First-principles data

* MgAl2SiN4 (Pmn21): DFT-HSE06 calculated energy gap 5.7 eV
* BaPt2In5 (Immm): DFT-r2SCAN volume per atom 24 Å³ per atom
* PbHfO3 (R-3), (0001) surface: r2SCAN+rVV10 E_vac − E_VBM 5.0 eV
* tetragonal Co₂InU₂ (P4/mbm, no. 127): DFT-r2SCAN bulk modulus K 90 GPa
* monoclinic ordered Sc₀.₂₅Ga₀.₇₅N (Cm, no. 8): DFT-HSE06 volume per atom 12 Å³ per atom
* NdThSb2 (I41/amd), (100) surface: r2SCAN+rVV10 work function φ 3.4 eV
* tetragonal FeGeMg (P4/nmm, no. 129): r2SCAN+rVV10 (remark: the magnetic order is undecided) magnetic moment 0.8 μB per atom
* BiGaO3 (Pcca): r2SCAN+rVV10 bulk modulus K 99 GPa